Calculated properties

We ran CCSD(T)//ωB97X-D3(BJ) on dissociative electron ionisation of an isolated Ir(SiH$_3$)(CO)$_2$ molecule into Ir(CO)$_2$⁺, neutral SiH$_3$ and 2 outgoing electrons (remark: not checked against measurements; a ground state's spin is unsure) and found that its thermochemical threshold energy at 0 K is 11.35 eV.

We ran B2GP-PLYP-D3(BJ)//ωB97X-D3(BJ) on the gas-phase dissociative ionization e⁻ + ZnH(NEtMe) → ZnH + NEtMe⁺ (rearranged) + 2 e⁻ (remark: not checked against measurements) and found that its thermochemical threshold energy at 0 K is 8.21 eV.